## Cr in Im-3m
DFT-PBE results
remark: doubtful
K0: 260 GPa
measured: bulk modulus = 160.2 GPa

## CsCl-type cobalt aluminide, (001)-plane biaxial strain: -0.5%
DFT (LDA) results
density of states within about 0.2 eV of the Fermi energy: 0.396 states/eV per atom
average band velocity magnitude at EF: 3.404 10⁵ m/s
ΔE vs. the undeformed cell: 0.597 meV per atom
average in-plane stress (tensile positive): -1.802 GPa

## CdBrI, 2D sheet
DFT-PBEsol results
lattice constant a: 4.106 Å
mean NN distance: 2.854 Å
thickness between the outermost atoms: 3.256 Å
distance from iodine to the closest atom in its first coordination shell: 2.948 Å
longest I bond length in the first coordination shell: 2.948 Å

## In3AlO6 in R3, (10-10)-plane biaxial strain: +2%
DFT (LDA) results
remark: doubtful
hole effective mass (harmonic mean over directions): 1.820 m_e
ΔE vs. the undeformed cell: 7.633 meV per atom